Simulation summary

Compound, Symmetry, System, observed, Theory, Magnetic moment [μB per atom]
CsCl-type FeRh, -, -, "saturation moment per atom = 1.85 μB (CsCl-type, polycrystal, 52.0 at.% Rh; high-temperature ferromagnetic phase, extrapolated to 0 K, magnetization)", TM, 2.13
AlNi2Mn, Cmmm, cell parameters taken from MnPt2Al, -, HSE06, 1.31